Calculated properties

zirconia [Ccce, no. 68], in the unit cell of TiO2 by r2SCAN meta-GGA → static dielectric constant 29.4 [experiment: unstrained ZrO2 (phase not stated): static permittivity 25 (approximate value)]
Ge3SiO8 [Cmmm, no. 65] by DFT (PBEsol) → static dielectric constant 13.2